## K2MnSn3O8 (R3m)
r2SCAN+U results
electric field gradient (EFG) Vzz at manganese nuclei: 6.14 ×10²¹ V/m²
EFG asymmetry parameter η at the Mn site: 0.00
abs(CQ) for Mn: 49.0 MHz
highest nuclear quadrupole resonance frequency of manganese: 14.7 MHz
electric field gradient (EFG) Vzz at tin nuclei: 11.9 ×10²¹ V/m²
EFG asymmetry parameter η at the Sn site: 0.06

## Ni2Zr3Ge4 (C2/m, No. 12)
DFT (r2SCAN) results
electric field gradient (EFG) Vzz at nickel nuclei: 2.36 ×10²¹ V/m²
EFG asymmetry parameter η at the Ni site: 0.22
abs(CQ) for Ni: 9.23 MHz
highest nuclear quadrupole resonance frequency of nickel: 4.65 MHz

## AlTa2Ti (P4/mmm, No. 123)
DFT (r2SCAN) results
electric field gradient (EFG) Vzz at titanium nuclei: -6.82 ×10²¹ V/m²
EFG asymmetry parameter η at the Ti site: 0.00
abs(CQ) for Ti: 40.7 MHz
highest nuclear quadrupole resonance frequency of titanium: 8.73 MHz
electric field gradient (EFG) Vzz at tantalum nuclei: 9.38 ×10²¹ V/m²
EFG asymmetry parameter η at the Ta site: 0.45

## RhLa5Ge2 (Pbam, No. 55)
DFT (r2SCAN) results
electric field gradient (EFG) Vzz at rhodium nuclei: 12.9 ×10²¹ V/m²
EFG asymmetry parameter η at the Rh site: 0.76
electric field gradient (EFG) Vzz at germanium nuclei: -3.69 ×10²¹ V/m²
EFG asymmetry parameter η at the Ge site: 0.81
abs(CQ) for Ge: 17.5 MHz
highest nuclear quadrupole resonance frequency of germanium: 2.75 MHz